Computed values

formula  space group  case  theory  remark  result
Ru2Al3  I4/mmm  Br migration by the interstitial mechanism  RPBE on rescaled r²SCAN geometries  not checked against measurements; the small cell strains the interstitial, raising its energy; the small cell strains the saddle, raising its energy; reaching this path from the most stable site may cost more  migration energy for three-dimensional diffusion excluding zero-point energy 2.82 eV; energy barrier to diffusion in 3D with zero-point vibrational energy from r2SCAN 2.81 eV
trimolybdenum silicide  Pm-3n, #223  nitrogen hopping between interstitial positions  DFT-r2SCAN  not checked against measurements  migration energy for three-dimensional diffusion excluding zero-point energy 0.75 eV; activation barrier for 3D migration including zero-point vibrational energy 0.72 eV
TaN  P-62m  C migration by the interstitial mechanism, at rest C takes a site of N and pushes that atom out  RPBE on rescaled r²SCAN geometries  not checked against measurements; the lowest interstitial has a host atom off its site, which may take a high barrier to reach; in the undisturbed crystal it would dissolve less, bind to vacancies much more strongly and perhaps move faster; a lower path may have been missed; reaching this path from the most stable site may cost more  migration energy for three-dimensional diffusion excluding zero-point energy 4.69 eV; energy barrier to diffusion in 3D with zero-point vibrational energy from r2SCAN 4.67 eV
ruthenium dioxide  P4_2/mnm, #136  helium hopping between interstitial positions  RPBE on rescaled r²SCAN geometries  not checked against measurements; run without spin, though r2SCAN would give the crystal moments  migration energy for three-dimensional diffusion excluding zero-point energy 1.42 eV; energy barrier to diffusion in 3D with zero-point vibrational energy from r2SCAN 1.44 eV
titanium disilicide  Cmcm, #63  argon hopping between interstitial positions, the diffusing argon pushes a host silicon atom off its site and takes its place along the way  RPBE on rescaled r²SCAN geometries  not checked against measurements; the lowest interstitial has a host atom off its site, which may take a high barrier to reach; the small cell strains the interstitial, raising its energy; the small cell strains the saddle, raising its energy; one hop wasn't confirmed by a DFT saddle, so a barrier may be higher; a lower path may have been missed; reaching this path from the most stable site may cost more  migration energy for three-dimensional diffusion excluding zero-point energy 1.88 eV; energy barrier to diffusion in 3D with zero-point vibrational energy from r2SCAN 1.88 eV
diniobium nitride  P-31m, #162  oxygen hopping between interstitial positions  RPBE on rescaled r²SCAN geometries  not checked against measurements  migration energy for three-dimensional diffusion excluding zero-point energy 2.46 eV; energy barrier to diffusion in 3D with zero-point vibrational energy from r2SCAN 2.46 eV
iridium  Fm-3m, #225  argon hopping between interstitial positions  RPBE on rescaled r²SCAN geometries  not checked against measurements; the small cell strains the interstitial, raising its energy; the small cell strains the saddle, raising its energy  migration energy for three-dimensional diffusion excluding zero-point energy 0.83 eV; energy barrier to diffusion in 3D with zero-point vibrational energy from r2SCAN 0.80 eV
HfN  Fm-3m  C migration by the interstitial mechanism, at rest C takes a site of N and pushes that atom out  r²SCAN+rVV10 on rescaled r²SCAN geometries  not checked against measurements; reaching this path from the most stable site may cost more  migration energy for three-dimensional diffusion excluding zero-point energy 2.46 eV; energy barrier to diffusion in 3D with zero-point vibrational energy from r2SCAN 2.44 eV
AlOs  Pm-3m, #221  bromine hopping between interstitial positions  PBEsol on rescaled r²SCAN geometries  not checked against measurements; the small cell strains the interstitial, raising its energy; the small cell strains the saddle, raising its energy  migration energy for three-dimensional diffusion excluding zero-point energy 1.03 eV; energy barrier to diffusion in 3D with zero-point vibrational energy from r2SCAN 1.02 eV
V  Im-3m  Cl migration by the interstitial mechanism  RPBE on rescaled r²SCAN geometries  not checked against measurements; run without spin, though r2SCAN would give the crystal moments  migration energy for three-dimensional diffusion excluding zero-point energy 0.67 eV; energy barrier to diffusion in 3D with zero-point vibrational energy from r2SCAN 0.64 eV
AlMo3  Pm-3n, #223  boron hopping between interstitial positions  PBEsol on rescaled r²SCAN geometries  not checked against measurements  migration energy for three-dimensional diffusion excluding zero-point energy 0.58 eV; energy barrier to diffusion in 3D with zero-point vibrational energy from r2SCAN 0.54 eV
cobalt  Fm-3m, #225  phosphorus hopping between interstitial positions, ferromagnetic phase  RPBE  not checked against measurements  migration energy for three-dimensional diffusion excluding zero-point energy 0.99 eV; activation barrier for 3D migration including zero-point vibrational energy 0.96 eV
tungsten mononitride  Pm-3m, #221  boron hopping between interstitial positions  DFT-r2SCAN  not checked against measurements; a lower path may have been missed  migration energy for three-dimensional diffusion excluding zero-point energy 5.52 eV; activation barrier for 3D migration including zero-point vibrational energy 5.48 eV